Computed values

We ran PET-MAD-S 1.6 (machine-learned potential) on Ta3CuPd in Fmm2 and found that its mixing energy relative to Ta3Pd2 and Ta3Cu2 in the I4/mmm structure is -28.28 meV atom⁻¹.